First-principles data

Ca7Ge9O24 (space group P1, #1) | G₀W₀@r2SCAN (with r2SCAN's spin-orbit coupling added) | calculated smallest direct gap from G0W0 with spin-orbit coupling: 3.61 eV | calculated difference between the direct and fundamental band gaps (G0W0+SOC): 0.05 eV
ScI4 (space group P-1) | G₀W₀@r2SCAN (with r2SCAN's spin-orbit coupling added) | calculated smallest direct gap from G0W0 with spin-orbit coupling: 2.72 eV | calculated difference between the direct and fundamental band gaps (G0W0+SOC): 0.05 eV
Mg4Zn2As2Te3 (space group P63/mmc, #194) | G₀W₀@r2SCAN (with r2SCAN's spin-orbit coupling added) | calculated smallest direct gap from G0W0 with spin-orbit coupling: 1.72 eV | calculated difference between the direct and fundamental band gaps (G0W0+SOC): 0.26 eV
zinc beryllium telluride ZnBeTe2 (space group I-42d, #122) | G₀W₀@r2SCAN (with r2SCAN's spin-orbit coupling added) | calculated smallest direct gap from G0W0 with spin-orbit coupling: 2.94 eV | calculated difference between the direct and fundamental band gaps (G0W0+SOC): 0.05 eV
potassium barium mercury telluride K2BaHgTe2 (space group P-3m1, #164) | G₀W₀@r2SCAN (with r2SCAN's spin-orbit coupling added) | calculated smallest direct gap from G0W0 with spin-orbit coupling: 2.18 eV | calculated difference between the direct and fundamental band gaps (G0W0+SOC): 0.00 eV
lutetium yttrium oxide LuYO3 (space group R-3, #148) | G₀W₀@r2SCAN (with r2SCAN's spin-orbit coupling added) | calculated smallest direct gap from G0W0 with spin-orbit coupling: 6.40 eV | calculated difference between the direct and fundamental band gaps (G0W0+SOC): 0.02 eV
cadmium beryllium sulfide CdBeS2 (space group I-42d, #122) | G₀W₀@r2SCAN (with r2SCAN's spin-orbit coupling added) | calculated smallest direct gap from G0W0 with spin-orbit coupling: 3.96 eV | calculated difference between the direct and fundamental band gaps (G0W0+SOC): 0.00 eV
Mg3W4Se4S4Cl6 (space group P1, #1) | G₀W₀@r2SCAN (with r2SCAN's spin-orbit coupling added) | calculated smallest direct gap from G0W0 with spin-orbit coupling: 2.15 eV | calculated difference between the direct and fundamental band gaps (G0W0+SOC): 0.00 eV